[WO3(C6H4NO2)(OH)]²⁻ dissolved in water, distorted octahedral, singlet, ligand bound by 1 carboxyl O and 1 ring N; ligand, in any protonation state: picolinate / B3LYP-D4/C-PCM with no outer waters / O–H distance for the bond involving the most positive hydrogen atom 0.967 Å / zero point energy EZP 301.6 kJ/mol / CN of W 6
aqueous [Mo(C2O4)(H2O)4]⁺, octahedral, quartet, ligand bound by 2 carboxyl O; ligand, in any protonation state: oxalate / B3LYP-D4/C-PCM with no outer waters / O–H distance for the bond involving the most positive hydrogen atom 0.973 Å / zero point energy EZP 329.6 kJ/mol / CN of Mo 6
aqueous [Pt(NH3)3(OH)]⁺, square planar, singlet / B3LYP-D4/C-PCM with no outer waters / O–H distance for the bond involving the most positive hydrogen atom 0.968 Å / zero point energy EZP 344.5 kJ/mol / CN of Pt 4
neutral complex [Pt(NH3)2(OH)4] in water, octahedral, S = 0 / B3LYP-D4/C-PCM with no outer waters / O–H distance for the bond involving the most positive hydrogen atom 0.970 Å / zero point energy EZP 346.3 kJ/mol / CN of Pt 6
Sc(C2H4NO2)(OH)(H2O)4⁺ (aq), pentagonal bipyramidal, singlet, ligand bound by 1 amine N and 1 carboxyl O; ligand, in any protonation state: glycinate / B3LYP-D4/C-PCM with no outer waters / O–H distance for the bond involving the most positive hydrogen atom 0.971 Å / zero point energy EZP 469.9 kJ/mol / CN of Sc 7
monoanion [Cr(C6H5O7)(OH)(H2O)2]⁻ in water solution, octahedral, quartet, ligand bound by 1 alcohol O and 2 carboxyl O, protonated at carboxyl O; ligand, in any protonation state: citrate / B3LYP-D4/C-PCM with no outer waters / O–H distance for the bond involving the most positive hydrogen atom 0.972 Å / zero point energy EZP 475.3 kJ/mol / CN of Cr 6
aqueous [Au(C2H7NO)2(H2O)]³⁺, square planar, singlet, ligand bound by 1 alcohol OH and 2 amine N, protonated at alcohol O and coordinated alcohol O; ligand, in any protonation state: ethanolamine / B3LYP-D4/C-PCM with no outer waters / O–H distance for the bond involving the most positive hydrogen atom 0.979 Å / zero point energy EZP 608.6 kJ/mol / CN of Au 4
aqueous [Mo(C2O4)(OH)2(H2O)2], distorted octahedral, triplet, ligand bound by 2 carboxyl O; ligand, in any protonation state: oxalate / B3LYP-D4/C-PCM with no outer waters / O–H distance for the bond involving the most positive hydrogen atom 0.974 Å / zero point energy EZP 270.3 kJ/mol / CN of Mo 6